First-principles data

## ScAg2Al(110) surface [#225], ScAg2Al-terminated, with ScAg2Al beneath
r2SCAN results
outer atoms move out from slab middle (Sc): 0.08 Å
outer atoms move out from slab middle (Al): -0.15 Å
outer atoms move out from slab middle (Ag): -0.01 Å

## calcite-type ScBO3 [R-3c], (01-12) surface, ending in half a plane of O over half a plane of BO, half a plane of O and Sc
r2SCAN results
outer atoms move out from slab middle (O): -1.89 Å

## rock-salt dysprosium monophosphide(110) surface, terminated by half a plane of DyP, with DyP beneath
r2SCAN results
outer atoms move out from slab middle (Dy): -0.24 Å
outer atoms move out from slab middle (P): -0.05 Å

## ZrTi7N8(110) surface [#225], terminated by half a plane of Ti4N4, with ZrTi3N4 beneath
r2SCAN results
outer atoms move out from slab middle (N): -0.15 Å
outer atoms move out from slab middle (Ti): -0.27 Å

## AgCoF3(10-14) surface [#167], F-terminated, with AgCoF beneath
r2SCAN+U results
outer atoms move out from slab middle (F): -0.31 Å

## double perovskite Ba2CoMoO6(100) surface, terminated by half a plane of Ba, with O beneath
r2SCAN+U results
outer atoms move out from slab middle (Ba): -0.25 Å

## Cr2C (dichromium carbide) [#60], (010)-oriented surface, C-terminated, with 2 Cr beneath
r2SCAN results
outer atoms move out from slab middle (C): -0.09 Å

## SrPt2 [Fd-3m], (111) surface, ending in half a plane of Pt over Sr
r2SCAN results
outer atoms move out from slab middle (Pt): -0.15 Å

## CaPdF4(001) surface [#140], terminated by half a plane of Pd, with 2 F beneath
r2SCAN results
outer atoms move out from slab middle (Pd): -1.09 Å

## C12H10Cl3N2Sb(1-11) surface [#2], terminated by H (out of CH2), with HCl, H, H, half a plane of C4H2, C2Cl, CH (out of CH2) and C beneath
r2SCAN+rVV10 results
outer atoms move out from slab middle (H): -0.36 Å

## AuCrS2 [R-3m], (01-12) surface, ending in S over AuCr
r2SCAN results
outer atoms move out from slab middle (S): -0.07 Å

## ZrTiN2 [R-3m], (10-11) surface, ending in half a plane of Zr over N
r2SCAN results
outer atoms move out from slab middle (Zr): -0.08 Å